Simulation summary

When a Sc–Si defect pair (Sc_Hf–Si_Hf) in HfO2 [Pca21] (charge 0, spin 1/2, about C1 symmetry, nucleus: Hf with 7 O at 2.01 to 2.65 Å, 2.65 Å from the atom with the most spin, mean of 2 alike) is calculated with HSE06 hybrid DFT (remark: a lower, rearranged state exists; the electron may be partly the host's own; the isotropic part lacks core polarization), the isotropic component of the ¹⁷⁷Hf hyperfine tensor is -5.80 MHz and the axial part (A∥ − A_iso)/2 of the ¹⁷⁷Hf hyperfine tensor is 0.16 MHz.
We ran optB86b-vdW on r²SCAN geometries on Bi diffusing by the vacancy mechanism in AlSc [Pm-3m] (starting from Bi_Sc + V_Sc, lowest-energy pair with Bi moved to the Al site) (remark: not checked against measurements; may not be converged with the cell's size; the host rearranges differently round the pair and the lone vacancy) and found that its solute–vacancy binding energy (positive = attractive) is 0.60 eV.
When a free-standing 0.58 nm diameter [2-1-10] nanowire of Pt2Al3 [P-3m1] (7 atoms per repeat, as Al4Pt3) is calculated with RPBE on rescaled r²SCAN geometries (remark: functionals differ widely on its moments), the electronic density of states at the Fermi energy, N(E_F) is 0.914 states/(eV atom).
When an Al–vacancy defect pair (Al_Si–V_C) in 4H-CSi [P63mc] (hexagonal (h) Si site and quasicubic (k) C site, spin moment 0 μB (q = -1) and 1 μB (q = -2), metastable at q = -1) is calculated with r2SCAN meta-GGA (remark: the spin is unsure; a lower electronic state was found; such energies were too low in their lab check), the E_opt (vertical), electron photoionization to the conduction band from charge -2 is 0.56 eV and the vertical photoluminescence energy for hole capture at charge -2 is 2.04 eV.
When defect complex of C_O and F near the interface of amorphous SiO2 on amorphous InGaZnO4 (5.4 Å into the a-InGaZnO4 from interface 1) is calculated with HISS (remark: one site in one model; a metastable level in HSE06; includes a wider rearrangement of the stack; an unsure charge correction; the same calculation in HSE06 missed its lab check), the (+4/+3) charge transition level above the VBM of amorphous InGaZnO4 is 1.13 eV.
When the band of the O-H stretch of OH bonded to Si (one mode per cell) at the reacting site before the step O-SiH2I* + H2O → O-SiH2(OH)* + HI (earlier: SiH2I2 binds at O-H and loses I as HI) on Q³ α-cristobalite SiO2(101) surface (4.9 SiOH nm⁻²) (1.6 nm² supercell) is calculated with DFT (PBEsol) (remark: such values missed their lab check in r2SCAN+rVV10), the harmonic vibrational frequency is 3735 1/cm.
When the aqueous Ge(OH)3-OGe(OH)3 + H3PO4 reaction (Ge–O cleavage, GeO2 cluster model) (A-type (associative) path, +1 explicit H2O, 1 M etchant) is calculated with ωB97M-V/SMD//B3LYP-D4 (remark: this method missed its lab check), the E_elec(RC) rel. to isolated reactants is -79.9 kJ mol⁻¹, the electronic energy ΔE of transition state 1 (hydrogen transfer and Ge–O bond formation) referenced to the free reactants is -52.9 kJ mol⁻¹, the ΔE_elec of the first intermediate (adduct) vs. separated reactants is -59.3 kJ mol⁻¹, the ΔE(TS2, H transfer) relative to separated reactants is -55.1 kJ mol⁻¹, the ΔE_el(separated reactants → adduct IM2) is -68.5 kJ mol⁻¹ and the ΔE‡ of TS3 for 2 H transfers, measured from the separated reactants is -30.9 kJ mol⁻¹.
When an ordered monolayer of the phosphonic acid C12H24F3O3P (R-PO(OH)2 → RPO3H* + H*, R = 12,12,12-trifluorododecyl, H* on a surface anion) on clean AlN(10-10) surface (molecules packed at 2.59 per nm², 2 to a cell) is calculated with optB88-vdW on rev-vdW-DF2 geometries (remark: not checked against measurements; protons moved, so the layer isn't quite the equation's product), the reaction energy per molecule relative to the uncoated surface and gas-phase molecules (negative = favorable) is -7.85 eV.
When Ti substituting for Mo at the coincidence interface of tetragonal MoSi2(110) with Ti-terminated TiN(111) (one solute atom per 0.71 nm², matched at 4:9 surface cells, rotated by 0.1°, TiN strained by 0.9% and 0.6%) is calculated with r2SCAN meta-GGA (remark: not checked against measurements; an idealized interface, with no sites tried inside the TiN; may not be fully relaxed; the conductor would break within itself first), the ΔE_seg (substitutional site in bulk MoSi2 → TiN fracture surface, < 0 if bound) is 1.76 eV.
When gaseous MnCp(CO)(PH3) (name: carbonyl(cyclopentadienyl)(phosphine)manganese) is calculated with binary-encounter-Bethe (BEB) theory on G0W0 levels//ωB97X-D3(BJ) (remark: not checked against measurements; a ground state's spin is unsure), the total electron impact ionisation cross-section at 50 eV is 23.6 Å², the total electron impact ionisation cross-section at 70 eV is 25.1 Å², the total electron impact ionisation cross-section at 100 eV is 24.6 Å², the total electron impact ionisation cross-section at 200 eV is 20.0 Å², the total electron impact ionisation cross-section at 500 eV is 12.0 Å² and the total electron impact ionisation cross-section at 1000 eV is 7.38 Å².
We ran harmonic transition-state theory on rev-vdW-DF2 on the reaction Mo(PhEt)2* → Mo(PhEt)* + PhEt* on Mo(111) (PhEt: ethylbenzene) (remark: this method missed its lab check on barriers; an adsorbate's ring lies on the surface, and has nearly left its metal) and found that its log10(k_1/s⁻¹), forward step, T = 200 °C is 11.0, its log10(k_1/s⁻¹), forward step, T = 300 °C is 11.3 and its log10(k_1/s⁻¹), forward step, T = 400 °C is 11.5.
When Zr-doped wurtzite ZnO with Zr on 2.08% of cation sites and charge-compensating vacancies on 2.08% of cation sites (zero stress, single Zn46ZrO48 SQS, monodomain state) is calculated with DFT (PBEsol) (remark: not checked against measurements), the piezoelectric tensor element e33 is 1.34 C m⁻², the piezoelectric tensor element e31 is -0.60 C m⁻², the piezoelectric tensor element e15 is -0.46 C m⁻² and the e31,f is -1.30 C m⁻².
We ran HSE06-D3//r²SCAN+rVV10 on EtSH adsorbed on Ge(111), with one Cl on each top Ge atom (non-dissociative adsorption, θ = 0.80 nm⁻²) (remark: not checked against measurements) and found that its binding energy to the surface (negative if bound) is -0.29 eV.
We ran r²SCAN on HSE06 geometries on N on O's site next to N on O's site in HfZrO4 [Pc] (polar orthorhombic phase, Hf and Zr in alternate (001) planes, charge -1, spin 1/2, on the O site with 2 Hf and 1 Zr at a mean 2.11 Å and the O site with 2 Hf and 2 Zr at a mean 2.19 Å, about C1 symmetry, nucleus: Hf with 6 O at 2.04 to 2.25 Å and 1 N at 2.17 Å, 2.17 Å from the atom with the most spin) (remark: this charge is never the stable one) and found that its site spin magnetisation (Voronoi-cell integration) is -0.006 electrons.
We ran RPBE on rescaled r²SCAN geometries on cleavage through a sheet of interstitial H in the (111) plane of Rh [Fm-3m] (5.33 H per nm² or 1 per 3 primitive cells of the plane, neutral cell, cut between atomic planes 2.19 Å apart) (remark: may be of another magnetic state) and found that its change in relaxed work of separation per H atom (bulk-to-surface segregation energy, negative if embrittling) is -0.74 eV and its relative change in relaxed work of separation with respect to the pure crystal is -16.9 %.
We ran HSE06 hybrid DFT on a Ga atom (bonded to 3 As at 2.44 to 2.47 Å and 1 Ga at 2.54 Å; bonded to the added Ga; 6.4 Å into the Al0.25Ga0.75As from the interface) at Ga on As's site (charge 0; spin moment 2 μB; 4.9 Å into the Al0.25Ga0.75As from the interface) in a stack of coherent epitaxial film of Al0.25Ga0.75As on the (001) surface of GaAs (remark: one small model of the interface; the alloy is an ordered stand-in) and found that its IAO-derived net atomic charge q(Ga) in the ground state is 0.06 e.